Calculated properties

## C40 NbGe2(0001)/cubic CaSe(100)
r²SCAN+rVV10 results
remark: this method failed a lab check: work of separation
interfacial work of separation: 1.04 J/m²

## trigonal MgBr2(0001)/tetragonal MgH2(110)
r²SCAN+rVV10 results
interfacial work of separation: 0.175 J/m²
minimum atom–atom distance between film and substrate: 2.99 angstrom
interfacial dipole energy: -0.116 eV

## orthorhombic AuSn4(001)/rhombohedral Sb(0001)
r²SCAN+rVV10 results
interfacial work of separation: 0.524 J/m²
minimum atom–atom distance between film and substrate: 2.96 angstrom
ΔΦ (film relative to the substrate): 0.0464 eV

## rhombohedral Ba3Nb2O8(01-12)/cubic Si(100), lattice match 2
r²SCAN+rVV10 results
interfacial work of separation: 1.17 J/m²
minimum atom–atom distance between film and substrate: 1.69 angstrom
interfacial dipole energy: -1.42 eV

## cubic LiZn(100)/tetragonal ZnF2(100)
r²SCAN+rVV10 results
remark: this method failed a lab check: work of separation
interfacial work of separation: 1.48 J/m²

## cubic FeRh(100)/cubic SrS(100)
r²SCAN+rVV10 results
remark: this method failed a lab check: work of separation
interfacial work of separation: 1.37 J/m²

## C2/m Ga2O3(100) on I-42d CuAlTe2(001)
r²SCAN+rVV10 results
interfacial work of separation: 0.185 J/m²
minimum atom–atom distance between film and substrate: 3.21 angstrom
interfacial dipole energy: 0.318 eV

## cubic Ca(111)/bcc Mo(111)
r²SCAN+rVV10 results
interfacial work of separation: 2.27 J/m²
minimum atom–atom distance between film and substrate: 2.84 angstrom
ΔΦ (film relative to the substrate): -0.793 eV

## Fm-3m Ar(100) on Fd-3m C(100)
r²SCAN+rVV10 results
interfacial work of separation: 0.231 J/m²
minimum atom–atom distance between film and substrate: 3.37 angstrom
interfacial dipole energy: -0.283 eV

## rhombohedral Y2C(0001)/MAX-phase Ti2AlN(0001)
r²SCAN+rVV10 results
interfacial work of separation: 3.06 J/m²
minimum atom–atom distance between film and substrate: 3.05 angstrom
ΔΦ (film relative to the substrate): -0.821 eV

## rutile RuO2(110)/orthorhombic NiSi(111)
r²SCAN+rVV10 results
interfacial work of separation: 2.51 J/m²
minimum atom–atom distance between film and substrate: 1.64 angstrom
ΔΦ (film relative to the substrate): 0.663 eV

## cubic SiGe(110)/cubic RuSi(110)
r²SCAN+rVV10 results
interfacial work of separation: 2.73 J/m²
minimum atom–atom distance between film and substrate: 2.37 angstrom
interfacial dipole energy: -0.466 eV

## α-MoGe2(001)/fcc Rh(111)
r²SCAN+rVV10 results
interfacial work of separation: 4.26 J/m²
minimum atom–atom distance between film and substrate: 2.38 angstrom
ΔΦ (film relative to the substrate): -0.930 eV

## P-3m1 MgBr2(0001) on I4/mmm Cs2HgO2(101)
r²SCAN+rVV10 results
interfacial work of separation: 0.136 J/m²
minimum atom–atom distance between film and substrate: 3.58 angstrom
interfacial dipole energy: 0.102 eV

## fcc Au(111)/α-Ti3AlC2(0001)
r²SCAN+rVV10 results
interfacial work of separation: 4.29 J/m²
minimum atom–atom distance between film and substrate: 2.62 angstrom
ΔΦ (film relative to the substrate): 0.409 eV

## cubic Ca(111)/C15 YNi2(110), lattice match 4
r²SCAN+rVV10 results
interfacial work of separation: 2.33 J/m²
minimum atom–atom distance between film and substrate: 2.70 angstrom
ΔΦ (film relative to the substrate): -0.918 eV

## orthorhombic Sr3GeO(010)/tetragonal ZnP2(001)
r²SCAN+rVV10 results
interfacial work of separation: 1.18 J/m²
minimum atom–atom distance between film and substrate: 1.94 angstrom
interfacial dipole energy: -1.98 eV

## P42/mnm IrO2(110) on P42/mnm SnO2(100)
r²SCAN+rVV10 results
remark: this method failed a lab check: work of separation
interfacial work of separation: 0.897 J/m²

## trigonal MgBr2(0001)/orthorhombic Sr2PdO3(101)
r²SCAN+rVV10 results
interfacial work of separation: 0.284 J/m²
minimum atom–atom distance between film and substrate: 3.29 angstrom
interfacial dipole energy: 0.0653 eV

## C2/m Pt3Si(110) on P21/c ZrO2(110)
r²SCAN+rVV10 results
remark: this method failed a lab check: work of separation
interfacial work of separation: 1.71 J/m²

## orthorhombic Bi2SiO5(100)/monoclinic Y2MoO6(100)
r²SCAN+rVV10 results
interfacial work of separation: 1.98 J/m²
minimum atom–atom distance between film and substrate: 2.13 angstrom
interfacial dipole energy: 0.784 eV

## cubic SrCl2(110)/cubic SiGe(110)
r²SCAN+rVV10 results
interfacial work of separation: 0.348 J/m²
minimum atom–atom distance between film and substrate: 2.26 angstrom
interfacial dipole energy: -1.67 eV

## P-31m SrSb2O6(10-11) on R-3m MgB9N(10-11)
r²SCAN+rVV10 results
interfacial work of separation: 2.81 J/m²
minimum atom–atom distance between film and substrate: 1.43 angstrom
interfacial dipole energy: 0.188 eV

## P42/nmc ZrO2(101) on Cmc21 Ag2GeS3(100)
r²SCAN+rVV10 results
interfacial work of separation: 0.395 J/m²
minimum atom–atom distance between film and substrate: 2.42 angstrom
interfacial dipole energy: 0.388 eV

## orthorhombic In4Te3(100)/hexagonal MgTe(10-10)
r²SCAN+rVV10 results
interfacial work of separation: 0.417 J/m²
minimum atom–atom distance between film and substrate: 2.83 angstrom
interfacial dipole energy: -0.417 eV

## rhombohedral CuAlO2(01-12)/2H-AgAlO2(10-10)
r²SCAN+rVV10 results
interfacial work of separation: 1.44 J/m²
minimum atom–atom distance between film and substrate: 1.85 angstrom
interfacial dipole energy: 0.590 eV

## monoclinic Lu2SiO5(20-1)/SnSe(100) (Pnma)
r²SCAN+rVV10 results
interfacial work of separation: 0.552 J/m²
minimum atom–atom distance between film and substrate: 2.37 angstrom
interfacial dipole energy: -0.0698 eV

## cubic CaSe(100)/cubic Li2Se(111)
r²SCAN+rVV10 results
interfacial work of separation: 0.412 J/m²
minimum atom–atom distance between film and substrate: 2.56 angstrom
interfacial dipole energy: 0.289 eV

## fcc Al(100)/cubic Ag3PO4(100), lattice match 4
r²SCAN+rVV10 results
remark: this method failed a lab check: work of separation
interfacial work of separation: 2.18 J/m²

## cubic SrS(100)/monoclinic ZrSe3(001)
r²SCAN+rVV10 results
interfacial work of separation: 0.319 J/m²
minimum atom–atom distance between film and substrate: 3.43 angstrom
interfacial dipole energy: -0.363 eV

## Fm-3m LiF(100) on F-43m SiGe(110), fit 2
r²SCAN+rVV10 results
interfacial work of separation: 0.192 J/m²
minimum atom–atom distance between film and substrate: 2.99 angstrom
interfacial dipole energy: -0.302 eV

## cubic ScPt3(110)/orthorhombic GeSe(001)
r²SCAN+rVV10 results
remark: this method failed a lab check: work of separation
interfacial work of separation: 2.87 J/m²